Computed values

| formula | symmetry | system | theory | remark | result |
|---|---|---|---|---|---|
| MgGa<sub>2</sub>SnAs<sub>4</sub> | I-42m | - | PBEsol | - | stiffness matrix element C13 45.82 GPa; stiffness matrix element C33 89.98 GPa; stiffness matrix element C44 37.41 GPa; ν (Hill average) 0.288; longitudinal sound speed in the polycrystalline material 4.500 km s⁻¹; v<sub>t</sub> (polycrystal) 2.455 km s⁻¹ |
| KRbLaYTe<sub>3</sub>S | Pm | - | HISS | doubtful | conduction-band effective mass 0.56 m₀ |
| PbGeSi<sub>3</sub> | R3m | - | HSE06 | - | average DOS within approximately ±0.2 eV of the Fermi level 0.089 states/eV per atom |
| Bi<sub>2</sub>STeI<sub>2</sub> | P3m1 | - | optPBE-vdW | - | hole eff. mass (directional harmonic avg.) 0.918 m₀; Voigt–Reuss–Hill shear modulus 9.19 GPa; Young's modulus (Voigt–Reuss–Hill average) 23.56 GPa; stiffness matrix element C11 44.82 GPa; stiffness matrix element C12 17.35 GPa |
| AlHF<sub>2</sub> | C2/c | - | PBEsol | - | K<sub>0</sub> 34 GPa |
| CeSnO<sub>4</sub> | P4/mmm | 1:1 superlattice | SevenNet-0 (machine-learned potential) | - | E<sub>f</sub> -2.37 eV atom⁻¹ |
| Ti<sub>2</sub>Ge | P6<sub>3</sub>/mmc | - | HSE06 | - | theoretical E<sub>g</sub> 0.00 eV |
| Ag<sub>3</sub>VTe<sub>4</sub> | P-43m | ε<sub>biax</sub> = +2% in the (110) plane | AM05 | - | mean atomic volume 32.3 Å³ per atom |
| Y<sub>2</sub>ZnPd<sub>3</sub> | R-3m | - | rVV10 | - | E<sub>f</sub> -0.75 eV atom⁻¹ |
| VAu<sub>3</sub> | I4/mmm | - | r²SCAN+rVV10 | not the ground state | E<sub>f</sub> -0.05 eV atom⁻¹ |
| WNbO<sub>4</sub> | Imm2 | - | PBEsol | - | average DOS within approximately ±0.2 eV of the Fermi level 0.357 states/eV per atom |
| CaZrPbO5 | P-1 | - | DD-RSH-CAM | - | theoretical E<sub>g</sub> 4.08 eV |